Q: What does GGA-PBEsol give for an Ag(Mg) center in intermetallic MgY4Ga3 (space group P4/mmm, #123) (1 out of 4)?
A: The density of states within about 0.4 eV of the Fermi energy is 0.574 states/eV per atom.

Q: What does HISS give for an Ag(Pd) center (site 1 of 4) in intermetallic PtPd9Zn2 (space group P4/mmm, #123) (1 out of 36)?
A: The density of states within about 0.4 eV of the Fermi energy is 0.645 states/eV per atom.

Q: What does HSE give for a neutral V(Rh) center in Rh2Sr2GeSi (space group P4mm, #99) (supercell of 24 atoms)?
A: The density of states within about 0.4 eV of the Fermi energy is 0.484 states/eV per atom.

Q: What does HSE12s+SOC give for HfIrSb (space group P-42m)?
A: The density of states within about 0.4 eV of the Fermi energy is 0.130 states/eV per atom.

Task: estimate the r²SCAN result for a Hg(In) center (next to 4 Hf, 4 In and 4 Mg) in intermetallic MgHf2In3 (space group P4/mmm, #123) (3.7% Hg doping).
Answer: density of states within about 0.4 eV of the Fermi energy 0.474 states/eV per atom

Q: What does OFR2 give for a Sr(Mg) center in magnesium tungsten oxide (MgW2O6) (space group Pmn21, #31) (1 out of 4)?
A: The density of states within about 0.4 eV of the Fermi energy is 0.281 states/eV per atom.

Task: estimate the mBEEF result for tantalum niobium nitride (Ta3Nb4N7) (space group Amm2, #38).
Answer: density of states within about 0.4 eV of the Fermi energy 0.100 states/eV per atom

Q: What does r2SCAN+SOC give for a neutral H interstitial in La2Rh3Al (space group R-3m) (24-atom cell)?
A: The density of states within about 0.4 eV of the Fermi energy is 0.415 states/eV per atom.

Q: What does GGA-PBEsol give for a neutral Ti-on-Ag antisite in Ti3Ag2 (space group I4/mmm) (25-atom cell)?
A: The density of states within about 0.4 eV of the Fermi energy is 1.172 states/eV per atom.

Q: What does HISS give for an Y(Ca) center (next to 4 Ca and 12 Pt) in intermetallic Ca3LaPt8 (space group Cm, #8) (1 out of 9)?
A: The density of states within about 0.4 eV of the Fermi energy is 0.486 states/eV per atom.

Q: What does r²SCAN give for ytterbium indium germanide (Yb2InGe2) (space group P4/mbm, #127) (remark: doubtful: two programs disagree under PBEsol)?
A: The density of states within about 0.4 eV of the Fermi energy is 4.542 states/eV per atom.

Q: What does SOGGA give for intermetallic Ag6ZnGa (space group P4/mmm, #123)?
A: The density of states within about 0.4 eV of the Fermi energy is 0.295 states/eV per atom.